vacancy of Pt beside an adatom of H in free-standing monolayer 1T-PtSe2; r²SCAN+rVV10 + spin-orbit coupling (remark: the same atoms are lower as another defect; such values missed their lab check); (+/0) CTL above the VBM 0.44 eV; (+/0) CTL below the CBM 0.96 eV; charge-state transition energy E(+1/0) on the absolute vacuum scale -5.31 eV
an adatom of Pt on free-standing monolayer PdSe2 (pentagonal); HSE06 hybrid DFT (remark: the same atoms are lower as another defect; a charge is only barely stable; such values missed their lab check); (+/0) CTL above the VBM 0.06 eV; (+/0) CTL below the CBM 2.16 eV; charge-state transition energy E(+1/0) on the absolute vacuum scale -5.92 eV
antiferrodistortive STO, substitutional Ag impurity at the Ti site, net spin 0 μB at charge +1 and 1 μB at charge 0; HSE06 hybrid DFT (remark: the same atoms are lower as another defect; one charge is never the lowest (negative U); depends on the cell's size; may include a distortion of the host itself); (+/0) CTL above the VBM 0.95 eV; (+/0) CTL below the CBM 2.40 eV
hafnon (hafnium orthosilicate), substitutional Ti impurity at the Hf site complexed with a Hf monovacancy, in its lowest form at each charge; r2SCAN meta-GGA (remark: not checked against measurements); (0/2-) CTL above the VBM 0.84 eV; ∂(ε(0/-2) − E_VBM)/∂P 13 meV/GPa; pressure derivative of the (0/-2) level depth below the conduction-band minimum 11 meV/GPa
Ir interstitial in a-Si₄O₅N₂, mean over cells' lowest sites; PBEsol on r²SCAN geometries (remark: not checked against measurements; a learned potential made the glass); (0/-) CTL above the VBM 2.24 eV
alpha-aluminum oxide (R3̄c), substitutional C impurity at the O site complexed with interstitial H, net spin 1 μB at charge +2 and 0 μB at charge +1, in a metastable form at charge +2; DD-r²SCAN (remark: one charge is never the lowest (negative U)); (2+/+) CTL above the VBM 3.01 eV; (2+/+) CTL below the CBM 7.14 eV
4H-silicon carbide, substitutional Ge impurity at the Si site complexed with interstitial H, on the quasi-cubic site of Si, net spin 0 μB at charge +1 and 1 μB at charge 0, in a metastable form at charge +1; r2SCAN meta-GGA (remark: one charge is never the lowest (negative U); this method missed its lab check); (+/0) CTL above the VBM 1.89 eV; (+/0) CTL below the CBM 0.71 eV
Nb_Te in free-standing monolayer 2H-MoTe₂; r²SCAN+rVV10 + spin-orbit coupling (remark: such values missed their lab check); (+/0) CTL above the VBM 0.38 eV; (+/0) CTL below the CBM 0.66 eV; charge-state transition energy E(+1/0) on the absolute vacuum scale -4.57 eV; (0/-) CTL above the VBM 0.83 eV; (0/-) CTL below the CBM 0.21 eV; charge-state transition energy E(0/-1) on the absolute vacuum scale -4.12 eV
beta-silicon nitride, substitutional Gd impurity at the Si site; r²SCAN with HSE06 band edges (remark: the carriers may be the host's own; a charge may not be stable; an unsure finite-size correction; the host's gap may be too narrow; this method missed its lab check; 4f levels left out); (-/3-) CTL above the VBM 5.71 eV; (-/3-) CTL below the CBM 0.06 eV
ordered In₀.₂₅Al₀.₇₅As (P4̄3m), interstitial Cl, an ordered alloy; HSE06 hybrid DFT (remark: a lower state may be missing; this method missed its lab check); (+/-) CTL above the VBM 0.95 eV; (+/-) CTL below the CBM 1.20 eV
ordered Mg₀.₇₅Cd₀.₂₅Te (P4̄3m), substitutional Ni impurity at the Cd site, an ordered alloy; DD-RSH-CAM (remark: spin-orbit coupling matters here, and is left out; less sure for a partly filled d or f shell; this method missed its lab check); (0/-) CTL above the VBM 3.18 eV; (0/-) CTL below the CBM 0.18 eV
P_S in free-standing monolayer 2H-WS₂ under 2% biaxial compressive strain; dielectric-dependent range-separated hybrid r²SCAN (remark: depends on the cell's size; such values missed their lab check); (0/-) CTL above the VBM 0.93 eV; (0/-) CTL below the CBM 2.19 eV; charge-state transition energy E(0/-1) on the absolute vacuum scale -5.43 eV